Calculated properties

Task: estimate the r2SCAN meta-GGA result for Mg₅PdIn₂ [I4/mmm].
Answer: volumetric mass density 4.723 g/cm³, average nearest-neighbor distance 3.040 Å, lattice parameter a 6.156 Å, unit cell dimension c 8.490 Å, mean interatomic distance between palladium and its 12 nearest neighbouring atoms 3.053 Å and mean interatomic distance between magnesium and its 12 nearest neighbouring atoms 3.053 Å

Task: estimate the r²SCAN+rVV10 result for Tl₂SnF₂Br₄ [C2/m].
Answer: volumetric mass density 6.021 g/cm³, average nearest-neighbor distance 2.484 Å, lattice parameter a 9.119 Å, b-axis lattice constant 10.33 Å, unit cell dimension c 6.826 Å and interaxial angle β in the conventional cell 130.6 °

Task: estimate the r2SCAN meta-GGA result for Nb₂Ta₂VAl [C2/m].
Answer: volumetric mass density 10.10 g/cm³, average nearest-neighbor distance 2.699 Å, lattice parameter a 8.671 Å, b-axis lattice constant 5.303 Å, unit cell dimension c 5.265 Å and interaxial angle β in the conventional cell 121.8 °

Q: What does HSE06 hybrid DFT give for BaSr₂LaRuZnO₈ [Amm2]?
A: The volumetric mass density is 6.203 g/cm³, the average nearest-neighbor distance is 2.124 Å, the lattice parameter a is 5.569 Å, the b-axis lattice constant is 5.605 Å, the unit cell dimension c is 12.79 Å and the mean shortest distance from Sr to any other atom is 2.495 Å.

Q: What does DFT (PBEsol) give for Mn2Fe10CoNi [Amm2] (remark: doubtful)?
A: The volumetric mass density is 8.749 g/cm³, the average nearest-neighbor distance is 2.427 Å, the lattice parameter a is 3.432 Å, the b-axis lattice constant is 3.434 Å, the unit cell dimension c is 25.31 Å and the mean interatomic distance between nickel and its 12 nearest neighbouring atoms is 2.451 Å.

Q: What does DFT (PBEsol) give for NaTi₂TaO₆ [R3̄]?
A: The volumetric mass density is 5.589 g/cm³, the average nearest-neighbor distance is 1.980 Å, the lattice parameter a is 5.320 Å, the unit cell dimension c is 14.39 Å and the mean interatomic distance between titanium and its 3 nearest neighbouring atoms is 1.930 Å.

Task: estimate the HSE06 hybrid DFT result for CsK3Sc2In2O8 [C2/m].
Answer: volumetric mass density 4.862 g/cm³, average nearest-neighbor distance 2.334 Å, lattice parameter a 11.42 Å, b-axis lattice constant 6.580 Å, unit cell dimension c 7.373 Å and interaxial angle β in the conventional cell 120.6 °

Task: estimate the r2SCAN meta-GGA result for Ba₂SrCu₃As₃ [R32].
Answer: volumetric mass density 5.924 g/cm³, average nearest-neighbor distance 2.750 Å, lattice parameter a 7.418 Å, unit cell dimension c 13.72 Å, mean interatomic distance between strontium and its 12 nearest neighbouring atoms 3.363 Å and mean interatomic distance between barium and its 12 nearest neighbouring atoms 3.371 Å

Task: estimate the r2SCAN meta-GGA result for HfZrRh₂Cu₂Zn₂ [C222].
Answer: volumetric mass density 10.16 g/cm³, average nearest-neighbor distance 2.735 Å, mean interatomic distance between hafnium and its 12 nearest neighbouring atoms 2.764 Å and mean interatomic distance between zirconium and its 12 nearest neighbouring atoms 2.774 Å

Q: What does r2SCAN meta-GGA give for TaMnNi6 [P4/mmm]?
A: The volumetric mass density is 10.49 g/cm³, the average nearest-neighbor distance is 2.537 Å, the lattice parameter a is 5.098 Å, the unit cell dimension c is 3.581 Å and the mean interatomic distance between nickel and its 12 nearest neighbouring atoms is 2.543 Å.

Task: estimate the r2SCAN meta-GGA result for Ag₈Ga₃ [C2/m].
Answer: volumetric mass density 9.565 g/cm³, average nearest-neighbor distance 2.824 Å, lattice parameter a 9.210 Å, b-axis lattice constant 3.972 Å, unit cell dimension c 10.61 Å and interaxial angle β in the conventional cell 106.4 °

Q: What does HSE06 hybrid DFT give for SiGeO₄ [I4̄]?
A: The volumetric mass density is 2.877 g/cm³ and the mean interatomic distance between silicon and its 4 nearest neighbouring atoms is 1.617 Å.

Q: What does r2SCAN meta-GGA give for Hf3Zr3CoIn2 [P-62m]?
A: The volumetric mass density is 9.621 g/cm³, the average nearest-neighbor distance is 2.821 Å, the lattice parameter a is 8.076 Å, the unit cell dimension c is 3.354 Å, the mean interatomic distance between zirconium and its 2 nearest neighbouring atoms is 2.579 Å and the mean interatomic distance between hafnium and its 2 nearest neighbouring atoms is 3.015 Å.

Q: What does DFT (PBEsol) give for In₄Si [P1̄]?
A: The volumetric mass density is 6.722 g/cm³, the average nearest-neighbor distance is 2.837 Å, the lattice parameter a is 5.735 Å, the b-axis lattice constant is 5.763 Å, the unit cell dimension c is 8.371 Å and the mean interatomic distance between silicon and its 12 nearest neighbouring atoms is 3.315 Å.

Q: What does r2SCAN meta-GGA give for Fe₃Pd₂Pt₂Ni₂ [Cm]?
A: The volumetric mass density is 12.32 g/cm³, the average nearest-neighbor distance is 2.582 Å, the lattice parameter a is 8.275 Å, the b-axis lattice constant is 3.823 Å, the unit cell dimension c is 7.915 Å and the interaxial angle β in the conventional cell is 107.1 °.

Q: What does r2SCAN meta-GGA give for HfTaSi [P4/mbm]?
A: The volumetric mass density is 12.53 g/cm³, the average nearest-neighbor distance is 2.623 Å, the lattice parameter a is 6.313 Å, the unit cell dimension c is 5.157 Å and the mean interatomic distance between hafnium and its 15 nearest neighbouring atoms is 3.091 Å.

Q: What does HSE06 hybrid DFT give for Ag₂Cu₂AlInGa₂Se₄Te₄ [C2]?
A: The volumetric mass density is 5.553 g/cm³, the average nearest-neighbor distance is 2.531 Å, the lattice parameter a is 8.601 Å, the b-axis lattice constant is 11.82 Å, the unit cell dimension c is 8.533 Å and the interaxial angle β in the conventional cell is 90.86 °.

Q: What does r2SCAN meta-GGA give for Y2Sc2Cu4O4Te3Se [I4mm]?
A: The volumetric mass density is 6.284 g/cm³, the average nearest-neighbor distance is 2.356 Å, the lattice parameter a is 5.473 Å, the unit cell dimension c is 18.49 Å, the mean interatomic distance between selenium and its 4 nearest neighbouring atoms is 2.488 Å and the mean interatomic distance between tellurium and its 4 nearest neighbouring atoms is 2.653 Å.

Task: estimate the r2SCAN meta-GGA result for In₈SiGe₃O₄ [C2].
Answer: volumetric mass density 5.890 g/cm³, average nearest-neighbor distance 2.343 Å, lattice parameter a 7.747 Å, b-axis lattice constant 11.55 Å, unit cell dimension c 7.744 Å and interaxial angle β in the conventional cell 90.02 °

Q: What does r2SCAN meta-GGA give for AlGa7Ge4O20 [P2]?
A: The volumetric mass density is 4.777 g/cm³, the average nearest-neighbor distance is 1.805 Å, the lattice parameter a is 8.117 Å, the b-axis lattice constant is 5.831 Å, the unit cell dimension c is 8.267 Å and the interaxial angle β in the conventional cell is 90.30 °.

Q: What does r2SCAN meta-GGA give for Sb₂TaVO₈ [Cm]?
A: The volumetric mass density is 6.396 g/cm³, the average nearest-neighbor distance is 1.909 Å, the lattice parameter a is 14.25 Å, the b-axis lattice constant is 3.866 Å, the unit cell dimension c is 5.700 Å and the interaxial angle β in the conventional cell is 93.77 °.

Task: estimate the r²SCAN+rVV10 result for Cd2Sn4Se5S [Cmmm].
Answer: volumetric mass density 6.142 g/cm³, average nearest-neighbor distance 2.756 Å, lattice parameter a 5.919 Å, b-axis lattice constant 17.39 Å, unit cell dimension c 5.918 Å and mean interatomic distance between sulfur and its 6 nearest neighbouring atoms 2.875 Å

Q: What does HSE06 hybrid DFT give for Pb₈S₂TeSe₅ [I4/mmm]?
A: The volumetric mass density is 7.924 g/cm³, the average nearest-neighbor distance is 3.024 Å, the lattice parameter a is 6.186 Å, the unit cell dimension c is 24.58 Å, the mean interatomic distance between tellurium and its 6 nearest neighbouring atoms is 3.147 Å and the mean interatomic distance between selenium and its 6 nearest neighbouring atoms is 3.089 Å.

Task: estimate the r2SCAN meta-GGA result for Ga₃Al₂N₂SbP₂ [Cm].
Answer: volumetric mass density 4.583 g/cm³, average nearest-neighbor distance 2.103 Å, lattice parameter a 19.23 Å, b-axis lattice constant 3.592 Å, unit cell dimension c 5.170 Å and interaxial angle β in the conventional cell 105.5 °

Task: estimate the r2SCAN meta-GGA result for Ti₃W₅O₁₆ [P1].
Answer: volumetric mass density 9.058 g/cm³, average nearest-neighbor distance 1.990 Å, lattice parameter a 6.383 Å, b-axis lattice constant 6.769 Å, unit cell dimension c 6.823 Å and mean interatomic distance between titanium and its 7 nearest neighbouring atoms 2.052 Å

Q: What does DFT (PBEsol) give for Cu₈Zn₂GaGe [P1̄]?
A: The volumetric mass density is 8.747 g/cm³, the average nearest-neighbor distance is 2.546 Å, the lattice parameter a is 4.508 Å, the b-axis lattice constant is 5.449 Å, the unit cell dimension c is 6.657 Å and the mean interatomic distance between gallium and its 12 nearest neighbouring atoms is 2.606 Å.

Q: What does DFT (PBEsol) give for Zn₄STe₂Se [Pm]?
A: The volumetric mass density is 5.368 g/cm³, the average nearest-neighbor distance is 2.451 Å, the lattice parameter a is 7.090 Å, the b-axis lattice constant is 4.101 Å, the unit cell dimension c is 13.57 Å and the interaxial angle β in the conventional cell is 100.1 °.

Q: What does r2SCAN meta-GGA give for Ta3TiPt2Al6 [P3m1]?
A: The volumetric mass density is 10.26 g/cm³, the average nearest-neighbor distance is 2.632 Å, the lattice parameter a is 5.159 Å, the unit cell dimension c is 8.021 Å, the mean interatomic distance between tantalum and its 16 nearest neighbouring atoms is 3.007 Å and the mean interatomic distance between titanium and its 16 nearest neighbouring atoms is 3.009 Å.

Task: estimate the DFT (PBEsol) result for Fe₆PdPt [P4/mmm].
Answer: volumetric mass density 10.68 g/cm³, average nearest-neighbor distance 2.585 Å, mean interatomic distance between platinum and its 12 nearest neighbouring atoms 2.599 Å and mean interatomic distance between palladium and its 12 nearest neighbouring atoms 2.594 Å

Task: estimate the DFT (PBEsol) result for UVMoO₆ [Cm].
Answer: volumetric mass density 7.164 g/cm³, average nearest-neighbor distance 1.966 Å, lattice parameter a 10.11 Å, b-axis lattice constant 3.746 Å, unit cell dimension c 6.855 Å and interaxial angle β in the conventional cell 120.8 °

Q: What does HSE06 hybrid DFT give for Hf₂ZrNi₃PdAs₄ [Cm]?
A: The volumetric mass density is 8.734 g/cm³, the average nearest-neighbor distance is 2.469 Å, the lattice parameter a is 8.225 Å, the b-axis lattice constant is 8.271 Å, the unit cell dimension c is 7.009 Å and the interaxial angle β in the conventional cell is 124.8 °.

Task: estimate the r2SCAN meta-GGA result for Ti8Al5Ga [Immm].
Answer: volumetric mass density 4.343 g/cm³, average nearest-neighbor distance 2.565 Å, lattice parameter a 5.137 Å, b-axis lattice constant 8.874 Å, unit cell dimension c 9.855 Å and mean interatomic distance between aluminum and its 12 nearest neighbouring atoms 2.777 Å